amorphous form of InGaZnO₄, O atom (bonded to 2 In, 1 Ga and 1 Zn at 1.90 to 2.25 Å), pristine, quenched model 2
functional: HSE06 on r2SCAN geometries
remark: such values missed their lab check; a learned potential made the glass
¹⁷O quadrupolar coupling constant C_Q: -4.03 MHz